Computed values

WC gives Sc3InN4 (Pm-3m) (-1% uniaxial strain along [111]) a calculated band-gap energy of 0.40 eV.
HSE06 gives AlBN2 (P-4m2) a calculated band-gap energy of 4.45 eV.
r2SCAN gives ordered CaS₀.₅Se₀.₅ (R3̄m) (ε = +1.5% along [0001], all other strain components zero) a calculated band-gap energy of 2.56 eV.
DSH+SOC predicts that CaZn₄Se₄Te (Imm2) has a calculated band-gap energy of 2.29 eV.
r2SCAN+rVV10 gives SrIrO₆I (P312) a calculated band-gap energy of 1.33 eV.
r2SCAN predicts that WOI4 (P-1) has a calculated band-gap energy of 0.00 eV.
MS2 predicts that BaPtTe₆ (P1̄) has a calculated band-gap energy of 0.53 eV.
HISS+SOC predicts that ordered SnS₀.₂₅Te₀.₇₅ (R3̄m) has a calculated band-gap energy of 0.00 eV.
PBEsol predicts that RbFeF₆ (R3̄m) has a calculated band-gap energy of 1.65 eV.
r2SCAN+SOC gives TaNb2Mo2Rh (I4mm) (at 8 GPa) a calculated band-gap energy of 0.00 eV.
PBEsol predicts that ordered InP₀.₂Sb₀.₈ (R3m) (+3% biaxial strain in (0001), no Poisson relaxation) has a calculated band-gap energy of 0.00 eV.
PBEsol gives Ba₂CaZn₃O₃S₃ (R3) (-4.5% biaxial strain in (0001), no Poisson relaxation) a calculated band-gap energy of 2.94 eV.
TASK predicts that Cd₇Se₆Te (R3m) has a calculated band-gap energy of 1.25 eV.
mBJ gives Al2O3 (Cmc21) (+2% biaxial strain in the (001) plane) a calculated band-gap energy of 6.33 eV. As measured, unstrained Al2O3 (hR10, R-3c) has a band gap of 8.7 eV (ceramic, >99% purity).
HSE06 gives HfTaCSb (P63mc) a calculated band-gap energy of 0.00 eV.
DD-RSH-CAM gives MgLu2O4 (Imma) a calculated band-gap energy of 6.83 eV.